When ScAl3N4 (#160) (under biaxial strain of +1.5% in the (0001) plane) is calculated with r2SCAN meta-GGA, the E_strain is 6.589 meV/atom and the direction-averaged in-plane stress σip (positive for tension) is 6.026 GPa.
When Ag2HgGeSe2Te2 (#42) (-1.5% [100] uniaxial strain) is calculated with SG4, the E_strain is 0.669 meV/atom and the uniaxial stress (tension positive) is -0.483 GPa.
We ran DFT (PBEsol) on ZnTiN2 (I-42d) (+1.5% biaxial strain in the (001) plane) and found that its E_strain is 2.375 meV/atom and its direction-averaged in-plane stress σip (positive for tension) is 2.325 GPa.
We ran DFT-LDA on KNa4CuO2Se (#123) (-3% [001] uniaxial strain) and found that its E_strain is 6.393 meV/atom and its uniaxial stress (tension positive) is -3.639 GPa.
When Rb2Zn2OSe2 (C2/m) (-1% uniaxial strain along [100]) is calculated with r2SCAN meta-GGA, the E_strain is 0.680 meV/atom and the uniaxial stress (tension positive) is -0.910 GPa.
We ran PET-OMat-S (machine-learned potential) on Al3P2As (#119) (+1% (110) biaxial strain, out-of-plane dimension fixed) and found that its E_strain is 2.298 meV/atom and its direction-averaged in-plane stress σip (positive for tension) is 1.663 GPa.
We ran DFT (PBEsol) on Ca3Sn2PbTe6 (C2/m) (+1% biaxial strain in the (001) plane, other dimensions held) and found that its E_strain is 2.101 meV/atom and its direction-averaged in-plane stress σip (positive for tension) is 1.036 GPa.
We ran r2SCAN+D3(BJ) on TiSe3 (#11) ([010], [100] shear strain component = +1.2%) and found that its E_strain is 0.260 meV/atom and its tangential stress is 0.314 GPa.
We ran rSCAN on NaCl-type CsF (+0.8% [001] uniaxial strain) and found that its E_strain is 1.224 meV/atom and its uniaxial stress (tension positive) is 0.352 GPa.
When cubic spinel CdIn2O4 (under biaxial strain of -2.4% in the (111) plane) is calculated with SOGGA11, the E_strain is 12.22 meV/atom and the direction-averaged in-plane stress σip (positive for tension) is -5.227 GPa.
We ran SCAN on Mg2CdZnO4 (#115) (under biaxial strain of +2% in the (001) plane) and found that its E_strain is 3.095 meV/atom and its direction-averaged in-plane stress σip (positive for tension) is 1.745 GPa.
When Bi2GeO5 (Cmc21) (+1.5% biaxial strain in the (100) plane) is calculated with DFT (PBEsol), the E_strain is 2.119 meV/atom and the direction-averaged in-plane stress σip (positive for tension) is 1.539 GPa.
We ran Hartree-Fock on Cu2ScAlSe4 (I-42m) (+1.5% biaxial strain in the (001) plane, other dimensions held) and found that its E_strain is 3.515 meV/atom and its direction-averaged in-plane stress σip (positive for tension) is 1.615 GPa.
We ran DFT (PBEsol) on Na4ZnAs2 (#166) (-2.4% (0001) biaxial strain, out-of-plane dimension fixed) and found that its E_strain is 5.654 meV/atom and its direction-averaged in-plane stress σip (positive for tension) is -1.503 GPa.
We ran r2SCAN meta-GGA on CaGe4O9 (#5) (under biaxial strain of -0.5% in the (010) plane) and found that its E_strain is 0.456 meV/atom and its direction-averaged in-plane stress σip (positive for tension) is -1.209 GPa.
We ran MACE-MPA-0 (machine-learned potential) on NbCoGa2 (#123) (-3% [100] uniaxial strain) and found that its E_strain is 4.607 meV/atom and its uniaxial stress (tension positive) is -3.736 GPa.
When CuGaC4N4 (#215) (-0.75% [111] uniaxial strain) is calculated with r2SCAN meta-GGA, the E_strain is 0.055 meV/atom and the uniaxial stress (tension positive) is -0.118 GPa.
When ilmenite-type MgGeO3 (#148) (under biaxial strain of -1.5% in the (10-10) plane) is calculated with DFT (PBEsol), the E_strain is 4.710 meV/atom and the direction-averaged in-plane stress σip (positive for tension) is -5.226 GPa.
We ran PET-OMat-S (machine-learned potential) on Co2PtNi (I4/mmm) (-2% biaxial strain in the (100) plane) and found that its E_strain is 7.156 meV/atom and its direction-averaged in-plane stress σip (positive for tension) is -4.803 GPa.
When arsenopyrite-type IrN2 (under biaxial strain of -2.4% in the (010) plane) is calculated with r2SCAN+D3(BJ)-ATM, the E_strain is 33.30 meV/atom and the direction-averaged in-plane stress σip (positive for tension) is -25.64 GPa.
When Al3PAs2 (#119) (+2% (001) biaxial strain, out-of-plane dimension fixed) is calculated with TPSS, the E_strain is 8.992 meV/atom and the direction-averaged in-plane stress σip (positive for tension) is 3.145 GPa.
When RbAlPH (P63mc) (-1.5% biaxial strain in the (0001) plane) is calculated with SCAN, the E_strain is 3.638 meV/atom and the direction-averaged in-plane stress σip (positive for tension) is -1.789 GPa.
We ran DFT-LDA on KAgC2 (#123) (under biaxial strain of -2.25% in the (110) plane) and found that its E_strain is 16.07 meV/atom and its direction-averaged in-plane stress σip (positive for tension) is -5.393 GPa.
We ran r2SCAN meta-GGA on Cd3Zn2Se2Te3 (R3m) (+1.5% biaxial strain in the (0001) plane) and found that its E_strain is 3.640 meV/atom and its direction-averaged in-plane stress σip (positive for tension) is 1.273 GPa.